DFT results

At the r²SCAN+rVV10 level, Sr2PbSe3 (space group Immm) shows a heat of formation of -1.81 eV per atom.
According to r²SCAN+rVV10, AlVO4 (space group C2/m) has a theoretical band gap of 2.70 eV.